Simulation summary

Crystal & Space group & System & Functional & Remark & Result \\
\hline
Pd3Cu7 & P-1 & - & r2SCAN meta-GGA & - & DOS near E$_F$ (about ±0.4 eV) 0.335 states/eV per atom \\
ordered Sn$_{0.4}$Ge$_{0.6}$S$_{0.2}$Se$_{0.8}$ & Cm & $\mathrm{Sb_{Sn}}$ defect (next to 6 Se), site fraction 1/6 & HSE06 hybrid DFT & doubtful: it includes the strain energy of another functional's geometry & substitution energy 1.10 eV \\
Ti2Ru & I4/mmm & (100) surface, 4.6 Å film & HSE06 hybrid DFT & - & vacuum work function 3.45 eV \\
Ba1 O8 Ti1 V2 & C2/m & $\mathrm{As_{O}}$ defect (site 1 of 3), site fraction 1/32 & r2SCAN meta-GGA & - & total spin moment per cell 0.985 Bohr magnetons; maximum atom-resolved spin moment 0.184 Bohr magnetons \\
Sn2Ge3Se2Te3 & R3m & neutral Ge vacancy (site 3 of 3), 40-atom cell & r2SCAN meta-GGA & - & avg. 1NN radial relaxation around the defect (+ outward, − inward) 0.232 Å; maximum change in position of a host atom 0.417 Å \\
Ga1 Ni7 P2 & I4/mmm & - & optPBE-vdW & doubtful: it includes the strain energy of another functional's geometry & formation enthalpy -0.40 eV/atom \\
TaNb2WC4 & R3m & (11-20) surface, 4.7 Å film & r2SCAN meta-GGA & - & DOS near E$_F$ (about ±0.2 eV) 0.542 states/eV per atom \\
Cl3 K1 Mn1(100) & P4/mbm & slab thickness = 6.9 Å & BLYP & not the ground state & net spin moment 1.00 μB per atom \\